Simulation summary

TaV5C4, (100) film, about 12 Å thick (on the ordered crystal's own axes), with Nb for the outermost V
functional: HISS+SOC
work function: 4.1 eV

Y-Pd-In compound Y5Pd4In (P4/mmm, no. 123), (110) surface, 7.4 Å thick layer
functional: DFT (PBEsol)
work function: 3.4 eV

Pd-Al compound Pd5Al6 (C2/m, no. 12), (110) surface, 11.0 Å thick layer
functional: r2SCAN meta-GGA
work function: 4.3 eV

hafnium chromium phosphide HfCrP (P-62m, no. 189), (10-10) surface, 17.0 Å thick layer
functional: r2SCAN meta-GGA
remark: doubtful
work function: 4.0 eV

Sr-Ir-In compound SrIrIn2, (001) film, ca. 8 Å thick
functional: rMS-RPBEl
work function: 3.6 eV

Ti-Ru-Ga compound Ti4Ru5Ga (P4/mmm, no. 123), (110) surface, 8.6 Å thick layer
functional: HSE06 hybrid DFT
work function: 4.5 eV

Zr-Ta-Ru compound ZrTaRu (I4mm, no. 107), (100) surface, 11.1 Å thick layer
functional: OFR2
work function: 3.9 eV

Ba-Pd-Au compound BaPd2Au (R-3m, no. 166), (11-20) surface, 9.2 Å thick layer
functional: SCAN+rVV10
work function: 3.7 eV